Computed values

amorphous In-Ga-O with In:Ga = 1:1, O atom (of a hydroxyl; neighbours In at 2.17 Å (which has 6 O), In at 2.40 Å (5 O), In at 2.47 Å (6 O); H at 0.972 Å; 0.97 Å from the defect) at an O vacancy holding two H (charge +2; as one H on metal and a hydroxyl; the missing O was bonded to 2 In and 1 Ga; nearest metals Ga at 1.8 Å, In at 2.3 Å, In at 2.9 Å, In at 3.7 Å and Ga at 3.7 Å) by r2SCAN meta-GGA (remark: such values missed their lab check; a learned potential made the glass) → quadrupole coupling C_Q of ¹⁷O -5.90 MHz, field-gradient asymmetry η 0.60
amorphous In-Ga-Zn oxide (In:Ga:Zn = 3:1:1), O atom (bonded to 1 In, 1 Ga and 2 Zn; 2.77 Å from the defect) at an O vacancy with one H 3.9 Å away (charge -1; as H on metal; the missing O was bonded to 2 In and 1 Zn; the metals nearest to the vacant site are Ga at 1.1 Å, Zn at 1.8 Å, Zn at 2.0 Å, In at 3.3 Å and Zn at 3.4 Å) by LAK on r2SCAN geometries (remark: such values missed their lab check; a learned potential made the glass; it may ionize in a larger cell; metals trap two of the electrons, and in HSE06 such forms are almost never as stable as charge +1) → quadrupole coupling C_Q of ¹⁷O 3.15 MHz